3C-SiC (F-43m), W on Si's site, net spin 1 μB at charge +1 and 2 μB at charge 0 by HSE06 (remark: such barriers missed their lab check, and real ones can be far lower) → classical capture barrier from the configuration-coordinate curves (electron capture at charge +1) 0.02 eV, Marcus capture barrier (electron capture at charge +1) 0.02 eV, Marcus capture barrier (hole capture at charge 0) 1.71 eV
monoclinic HfO2 (P21/c), interstitial Ni, net spin 1 μB at charge +1 and 0 μB at charge 0 by r2SCAN (remark: a lower electronic state was found; one vibration describes it poorly; such barriers missed their lab check, and real ones can be far lower) → classical capture barrier from the configuration-coordinate curves (electron capture at charge +1) 0.19 eV, Marcus capture barrier (electron capture at charge +1) 0.03 eV